formula; symmetry; system; method; remark; result
K2ScH5; P4/mmm; keeping the K2AlH5 lattice; DSH; -; calculated bandgap 5.03 eV
Nb6Cr5Ni; Immm; -; HSE06; -; calculated bandgap 0.00 eV
C10H12N2O4; P-1; -; HSE06+BSE; -; "lowest direct exciton binding energy 1.880 eV; spectral position of the lowest-energy bright exciton 4.440 eV; refractive index at 589 nm including excitonic effects 1.815"
Mg2BeS2Te; Cmc2_1; -; r2SCAN; -; cell volume per atom 22.6 Å3/atom
ScAgNiGa; P-3m1; -; r2SCAN; -; formation energy per atom -0.41 eV/atom
Mn4Co8Pb3Si; R-3m; -; PET-OMat-S (machine-learned potential); without LO-TO splitting; top zone-centre optical mode 358 1/cm
Hf4Sb2AsP; P-3m1; -; SevenNet-0 (machine-learned potential); -; cell volume per atom 21.2 Å3/atom
SnMn2SeS2; C2/m; keeping the SnPt2SeS2 lattice; r2SCAN; -; magnetization M 1.49 μB per atom
PbTiAs2O8; P-3; -; HSE06+BSE; -; "lowest direct exciton binding energy 0.711 eV; spectral position of the lowest-energy bright exciton 3.674 eV; strong-absorption edge at α = 10 × 10⁴ cm⁻¹ 3.647 eV; optical reflectance for 589 nm light 14.68 %; real part of the complex refractive index at 589 nm 2.242"
ordered WS0.75Se1.25; Pm; under biaxial strain of +0.8% in the (001) plane; r2SCAN+D3(BJ); -; "unit-cell parameter a 5.671 Å; lattice constant b 3.275 Å; lattice constant c 12.79 Å; crystal density 8.574 g/cm3; average nearest-neighbor distance 2.463 Å; smallest first-neighbour distance of selenium 2.527 Å"
Ga6BAs7; R3m; -; PET-MAD-S 1.6 (machine-learned potential); -; "elastic stiffness c44 40.74 GPa; Hill-averaged Poisson ratio 0.234; calculated Vickers hardness (empirical relation) 6.724 GPa; polycrystalline P-wave velocity 4.933 km/s; speed of sound (shear waves, polycrystal) 2.905 km/s; Debye characteristic temperature from elastic data 345.1 K"
Ba2IrO6; Fm-3m; under biaxial strain of +3% in the (110) plane; HSE06; -; cell volume per atom 15.7 Å3/atom